formula	system	theory	remark	result
a-In-Zn-O (In:Zn = 5:1) containing an F_i defect	per-site values, averaged	DD-PBE0 + transition-state theory with r2SCAN prefactors	a learned potential made the glass; not checked against measurements; a lower hop is often missed; one hop doesn't show how mobile it is	log₁₀ of the minimum-barrier F site-to-site hop rate (per s), charge -1, at 100 °C -0.5; log₁₀ of the minimum-barrier F site-to-site hop rate (per s), charge -1, at 250 °C 3.3; log₁₀ of the minimum-barrier F site-to-site hop rate (per s), charge -1, at 400 °C 5.5
a-Ga-Zn-O (Ga:Zn = 2:1) containing an O_i defect	per-site values, averaged	HSE06 (relaxed in HSE06) + transition-state theory with r2SCAN prefactors	a learned potential made the glass; not checked against measurements; a lower hop is often missed	log10(rate/s⁻¹) of the lowest-barrier onward hop of the spare oxide ion, q = -2, T = 100 °C 0.1; log10(rate/s⁻¹) of the lowest-barrier onward hop of the spare oxide ion, q = -2, T = 250 °C 3.8; log10(rate/s⁻¹) of the lowest-barrier onward hop of the spare oxide ion, q = -2, T = 400 °C 5.9
oxygen interstitial in a-InGaZnO₄	per-site values, averaged	HSE06 + transition-state theory with r2SCAN prefactors	a learned potential made the glass; not checked against measurements; it may sooner change its charge at most sites; a lower hop is often missed	log10 of the O-O bond-switching rate per second to another O pair over the lowest barrier, charge 0, T = 100 °C -4.7; log10 of the O-O bond-switching rate per second to another O pair over the lowest barrier, charge 0, T = 250 °C 0.4; log10 of the O-O bond-switching rate per second to another O pair over the lowest barrier, charge 0, T = 400 °C 3.2
a-In-Sn-O (In:Sn = 9:1) containing an H_i defect	per-site values, averaged	HSE06 + transition-state theory with r2SCAN prefactors	a learned potential made the glass; not checked against measurements; in r2SCAN it would probably ionise first at some sites; a larger cell would probably lower r2SCAN's barrier at some sites	base-10 logarithm of the transition-state-theory rate (per second) of the lowest-barrier H hop between metal neighbors, q = -1, 100 °C 2.9; base-10 logarithm of the transition-state-theory rate (per second) of the lowest-barrier H hop between metal neighbors, q = -1, 250 °C 5.8; base-10 logarithm of the transition-state-theory rate (per second) of the lowest-barrier H hop between metal neighbors, q = -1, 400 °C 7.4